[r2SCANh] Cd4Zn2S3Te3 (P3m1): volume = 27.8 Å³/atom
[r2SCAN meta-GGA] Hf2VS4Te2 (P3m1): density of states within about 0.2 eV of the Fermi level = 0.360 states/eV per atom, spin polarisation near the Fermi level = 59.93 %, largest spin moment on one atom = 1.601 μB
[HSE06 hybrid DFT] zircon (ZrSiO4): calculated band gap = 6.51 eV; vs experiment: band gap = 6.5 eV (body-centred tetragonal, approximate experimental value)
[r2SCAN meta-GGA] Sn2CdTe3 (C2/c): density of states within about 0.4 eV of the Fermi level = 0.142 states/eV per atom
[MVS] Sn2Sb2Te5 (P-3m1): mean electron mass = 0.18 m_e
[r2SCAN+D3(BJ)] 4Hb-TaS2, +3% uniaxial strain along [1-100]: lattice constant c = 23.69 Å, density = 6.949 g/cm³, mean distance to the nearest neighbour = 2.466 Å, shortest distance from S to its first shell of neighbours = 2.461 Å, longest distance from S to its first shell of neighbours = 2.500 Å, mean transverse strain = -0.619 %; vs experiment: unstrained TaS2 (4Hb, P63/mmc): a = 3.332, c = 23.62 Å; unstrained TaS2 (hexagonal): density = 6.86 g/cm³ (298 K)
[r2SCAN meta-GGA] spinel CoFe2O4 (Fd-3m): volume = 10.7 Å³/atom
[r2SCAN meta-GGA] Rb2Sn2SbBi (P3m1) (remark: doubtful: the gap is so narrow that the bands may be inverted): mean electron mass = 0.17 m_e